First-principles data

We ran r²SCAN+rVV10 on Cu2ICl in I-42d and found that its volume is 22.6 Å³/atom. We ran VASP (HSE06 single points, Freysoldt) on HfO2 with a vacant four-coordinated site next to niobium and strontium under Δμ(O) = −1.8 eV conditions and found that its depth of the first electron is 2.27 eV, its optical depth of the first electron is 3.44 eV and its correlation energy U is 0.563 eV. We ran DFT (PBE) on HgTe in F-43m and found that its net moment is 0.00 μB/atom. We ran r2SCAN meta-GGA on CuGaCl4 in P-43n and found that its net moment is 0.00 μB/atom. We ran r²SCAN+rVV10 on BaSi2O5 in Pmn21 and found that its density is 3.81 g/cm³ and its cohesive energy is 6.48 eV/atom. Measurements on BaSi2O5 (Pnma) find a density of 3.73 g/cm³ (given as specific gravity). When SiGeO4 of CHA topology incorporating 10 CH2 linkers is calculated with PBE perturbation theory for the electronic part and Born charges, with r²SCAN-D4 force constants, the static permittivity is 3.67. When defect chalcopyrite Ga2HgS4 in I-4 is calculated with DD-r²SCANH with spin-orbit coupling, the excess of the least direct gap over the band gap by DD-r2SCANH is 0.00 eV. We ran DFT (PBEsol) on {Ca10Y2}[Al3Sc3Mg2](Si12)O48:Ce phosphor and found that its lattice constant of the host is 12.039 Å.